{"compound": "Sc4Zr5C8", "space_group": "P-3m1", "method": "r2SCAN", "volume [Å³/atom]": 14}
{"compound": "Sr3AlN3", "space_group": "P21/c", "system": "(011) face", "method": "r²SCAN+rVV10", "remark": "may be polar", "surface energy [J/m2]": 0.9}
{"compound": "ScTi2Al3", "space_group": "Cmmm", "system": "(100) face", "method": "PBEsol", "work function [eV]": 4.0}
{"compound": "Ba4Ta2Se9", "space_group": "C2/c", "system": "neutral Ta-site vacancy, in the tantalum-rich limit", "method": "r2SCAN", "defect formation energy [eV]": 4.5}